Computed values

- Ba₂Pd₆GaB in R3̄m: r²SCAN bulk modulus 94 GPa
- Ba₂Au₆ZnSi in Fm3̄m: r²SCAN electrons per atom (filled shells, Si 3p) 3.4, band centre from the Fermi level (filled shells, Si 3p) -4.07 eV
- La₈Au₂Zn in C2/m: r²SCAN bulk modulus 34 GPa
- Cu₂Ag₄Au₅ in Pbam: r²SCAN electrons per atom (filled shells, Cu 3d) 9.8, band centre from the Fermi level (filled shells, Cu 3d) -2.43 eV, electrons per atom (filled shells, Ag 4d) 9.9, band centre from the Fermi level (filled shells, Ag 4d) -4.61 eV, electrons per atom (filled shells, Au 5d) 9.8, band centre from the Fermi level (filled shells, Au 5d) -4.48 eV
- CsTl₂VCl₆ in R3̄: r2SCAN+U+rVV10 shifted to the HSE06 gap onset of direct absorption at 1 per μm 3.65 eV, calculated onset above band gap 0.80 eV, onset of direct absorption at 10 per μm 3.79 eV, direct absorption at 589 nm 0.00 per μm, efficiency of an ideal solar cell 0.5 μm thick by direct absorption 1.6 %
- Ta₂Co in I4/mcm: r²SCAN states at the Fermi level 0.80 per eV per atom
- LiNi₂TeO₆ in R3: r2SCAN+U formation energy -1.4 eV per atom
- ordered Hg₀.₅Cd₀.₅Te in R3m: r2SCAN+rVV10 shear modulus 13.4 GPa, Young's modulus 36.4 GPa, Poisson ratio 0.36, density 6.80 g/cm³, hydrostatic bulk modulus 42.9 GPa, universal anisotropy index 1.2
- Nb₂IrSi₂ in C2/m: r²SCAN elastic constant (C11) 352 GPa, elastic constant (C12) 188 GPa, elastic constant (C13) 132 GPa, elastic constant (C22) 318 GPa, elastic constant (C23) 171 GPa, elastic constant (C33) 378 GPa
- Ca₃Rh₂Ag in P4/mmm: r²SCAN shear modulus 26.5 GPa, Young's modulus 69.2 GPa, Poisson ratio 0.30, density 5.64 g/cm³, hydrostatic bulk modulus 59.2 GPa, universal anisotropy index 0.21
- La₃RhGa₃Ge₂ in P6̄2m: r²SCAN interband ε2 (0.5 eV) 13, interband ε2 (0.75 eV) 19, interband ε2 (1 eV) 20, interband ε2 (1.25 eV) 25, interband ε2 (1.5 eV) 28, interband ε2 (2 eV) 30
- VP₂ in I4/mcm: r²SCAN formation energy -0.5 eV per atom
- Cs₅CuPoO₂ in P4/mmm: r2SCAN+rVV10 mean Bader basin volume (Cs) 38.8 Å³, mean Bader basin volume (Cu) 26.1 Å³, mean Bader basin volume (Po) 64.3 Å³, mean Bader basin volume (O) 17.3 Å³
- Cs₂LiCeAt₆ in Fm3̄m: r2SCAN+rVV10 site moments (Ce) 1.04 μB
- TiRh₅In₄ in P4/mmm: r²SCAN elastic constant (C11) 243 GPa, elastic constant (C12) 129 GPa, elastic constant (C13) 165 GPa, elastic constant (C33) 186 GPa, elastic constant (C44) 85.1 GPa, elastic constant (C66) 78.9 GPa
- K₂VI₅ in C2: r2SCAN+U+rVV10 energy above hull 91 meV/atom, density 3.50 g/cm³, formation energy with spin-orbit coupling -1.038 eV/atom
- DyCuAl in P-62m: r²SCAN field gradient Vzz (Al) 0.63 ×10²¹ V/m², field gradient's asymmetry (Al) 0.05, quadrupole coupling size (Al) 2.23 MHz, highest NQR line (Al) 0.669 MHz
- Rb₄CuF₇ in C2/m: r²SCAN electron mass (along b) 1.1 m_e
- Cr2Rh8Zn in C2/m: r²SCAN field gradient Vzz (Cr) -0.73 ×10²¹ V/m², field gradient's asymmetry (Cr) 0.51, quadrupole coupling size (Cr) 2.66 MHz, highest NQR line (Cr) 1.39 MHz, field gradient Vzz (Zn) -0.60 ×10²¹ V/m², field gradient's asymmetry (Zn) 0.17
- kullerudite (NiSe₂): r²SCAN elastic constant (C11) 168 GPa, elastic constant (C12) 46.9 GPa, elastic constant (C13) 43.6 GPa, elastic constant (C22) 154 GPa, elastic constant (C23) 38.2 GPa, elastic constant (C33) 130 GPa
- Sc₅Rh₃ in Cmmm: r²SCAN absorption of a small sphere in water (400 to 700 nm) 16 μm²/μm³, absorption of a small sphere in water (700 to 1350 nm) 5.5 μm²/μm³
- PrMn₂Si₂ in I4/mmm: r²SCAN interband ε2 (0.5 eV) 19, interband ε2 (0.75 eV) 24, interband ε2 (1 eV) 19, interband ε2 (1.25 eV) 20, interband ε2 (1.5 eV) 18, interband ε2 (2 eV) 17
- YPd₄P₂ in Pnma: r²SCAN volume 16 Å³ per atom
- C₇H₅N₅ in P2₁/m: HSE calculated least direct gap 4.48 eV, calculated band gap with spin-orbit coupling 4.33 eV